{"formula": "alpha-germanium", "case": "antimony–vacancy pair (E center) (V_Ge–Sb_Ge), at the measured lattice, charge 0, spin 1/2, about Cs symmetry, nucleus: Ge with 3 Ge at 2.47 to 2.57 Å, 3.64 Å from the atom with the most spin, mean of 2 alike", "xc": "HSE06", "remark": "the isotropic part lacks core polarization", "isotropic ⁷³Ge hyperfine constant [MHz]": -13.2, "⁷³Ge axial hyperfine parameter b (defined by A∥ = a + 2b) [MHz]": -0.44}
{"formula": "amorphous InGaZnO4 with 6.9 OH/nm²", "case": "band of the Ga-O stretch of O bonded to Ga and Si (the higher in wavenumber of 2 such; one mode per cell) at the reacting site after the step O-H* + O-Si(SiCl3)Cl2* → (O)2Si(SiCl3)Cl* + HCl (earlier: Si2Cl6 binds at O-H and loses Cl as HCl; SiCl3 = trichlorosilyl), 1.2 nm² supercell", "xc": "r2SCAN+rVV10", "remark": "not checked against measurements; one small patch, and a learned potential made the glass; the product may have lower forms", "infrared intensity per cell for polarization perpendicular to the surface [km/mol]": 48}
{"formula": "ZnO(0001) (wurtzite, hydroxylated, 5.6 bridging OH/nm²)", "case": "surface Zn atom (bonded to 4 O; 1.3 Å below the adsorbate-free surface's top heavy atom; one of 3 alike) beside reacted AlMe3 (split into C2H6Al (on O) and CH3 (on Zn)), surface concentration Γ = 0.92 nm⁻²", "xc": "HSE06 ΔSCF on r2SCAN+rVV10 geometries", "remark": "its lab check passed, but had no case like this; the slab has an unscreened polarization field; the slab's own field lowers the top's lines by roughly 0.2 eV against the substrate's; other products may be lower", "XPS chemical shift of Zn 2p3/2 from the substrate component [eV]": 0.37}
{"formula": "an α-In2Se3-type monolayer of In2SSe2 (S-In-Se-In-Se from the bottom)", "case": "the polar form is the one with its fourfold metal below, in the reversed form with its fourfold metal above, on the polar form's lattice", "xc": "r²SCAN", "remark": "not checked against measurements", "energy relative to the polar phase [meV per 5-atom cell]": 6.70, "electrostatic potential jump across the slab, top minus bottom vacuum [V]": 1.555}
{"formula": "N_S in free-standing monolayer 1T-SnS2", "xc": "r2SCAN+rVV10 with spin–orbit coupling", "remark": "such values missed their lab check", "transition level ε(2+/0) measured from the VBM [eV]": -0.12, "transition level ε(2+/0) measured down from the CBM [eV]": 2.08, "CTL (+2/0) w.r.t. vacuum [eV]": -7.23}
{"formula": "antipolar orthorhombic (Pbca) ZrO2 with Ho on 18.8% of the cation sites and compensating vacancies on 4.69% of the O sites", "case": "stress-free, one quasi-random Zr26Ho6O61 cell", "xc": "r2SCAN+rVV10", "remark": "not checked against measurements; the antipolar phase is strongly distorted; a more distorted form of the stress-free antipolar phase is lower", "shortest lattice parameter of the pseudocubic cell [angstrom]": 5.100, "bpc (apc ≤ bpc ≤ cpc) [angstrom]": 5.159, "longest pseudocubic lattice parameter [angstrom]": 5.256}
{"formula": "hexagonal lanthanum oxide", "case": "yttrium-aluminum pair (Y_La–Al_La), charge +1, spin 1/2, about C1 symmetry, nucleus: O with 1 Y at 2.30 Å, 3 La at 2.41 to 2.50 Å and 1 O at 2.47 Å, 2.47 Å from the atom with the most spin", "xc": "HSE06", "remark": "a lower, rearranged state exists", "oxygen-17 hyperfine interaction tensor eigenvalue closest to zero [MHz]": -2.12, "¹⁷O principal hyperfine coupling constant (middle by magnitude) [MHz]": -2.40, "¹⁷O HFC principal value Aii (greatest in magnitude) [MHz]": -103, "core correction A1c to the ¹⁷O Fermi-contact hyperfine coupling [MHz]": 29.0}
{"formula": "OH adsorbed on fluorinated bixbyite In2O3(111), with 10.1 F per nm²", "case": "coverage 0.56 per nm², intact", "xc": "r2SCAN+rVV10", "remark": "one of several forms of this termination; a bond of the surface opens", "Bader charge on the adsorbate (net, positive for electron loss) [e]": 0.04, "adsorbate-induced shift of the vacuum level [eV]": -0.16, "unsigned net spin moment of the adsorbate by Hirshfeld population analysis [μ_B]": 0.94}
{"formula": "the reaction Ru(EtCp)(dmpd)(g) + 10 O3(g) → Ru(s) + 14 CO2(g) + 8 H2(g) + 2 H2O(g)", "case": "dmpd: 2,4-dimethylpentadienyl", "xc": "RPBE//rev-vdW-DF2", "remark": "this method missed its lab check, putting depositions too far uphill", "ΔE_elec of reaction [eV]": -73.50, "ΔG_rxn (200 °C, each gas at 1 bar) [eV]": -82.48, "ΔG_rxn (300 °C, each gas at 1 bar) [eV]": -84.14, "ΔG_rxn (400 °C, each gas at 1 bar) [eV]": -85.80}
{"formula": "monoclinic ZrO2", "sg": "P21/c", "case": "N on O's site next to Ta on Zr's site, charge -1, spin 1/2, on the O site with 4 Zr at a mean 2.21 Å, about C1 symmetry, nucleus: O with 3 Zr at 2.15 to 2.28 Å and 1 Ta at 2.26 Å, 2.26 Å from the atom with the most spin", "xc": "r2SCAN on HSE06 geometries", "¹⁷O NQCC [MHz]": 0.76, "Voronoi spin population of the atom [electrons]": 0.029}
{"formula": "amorphous In-Ga-Zn oxide (In:Ga:Zn = 3:2:1)", "case": "O atom (bonded to 2 In, 1 Ga and 1 Zn; 3.94 Å from the defect) at an O vacancy holding one H (charge +1; as H on metal; the missing O was bonded to 2 In, 1 Ga and 1 Zn; nearest metals Ga at 1.8 Å, Zn at 2.1 Å, In at 2.2 Å, In at 2.5 Å and In at 3.4 Å)", "xc": "r²SCAN", "remark": "such values missed their lab check; a learned potential made the glass", "electric quadrupole coupling constant C_Q of the O-17 nucleus [MHz]": -3.77, "EFG asymmetry parameter η": 0.22}
{"formula": "interstitial Nb in amorphous Ru50Zr50", "case": "inserted into the largest voids, then relaxed, average over sites", "xc": "RPBE on r2SCAN geometries", "remark": "the same calculation in r2SCAN missed its lab check; a learned potential made the glass; some hops end in hardly any well; single hops understate the barrier to diffusion", "Em of the easiest single hop [eV]": 1.18}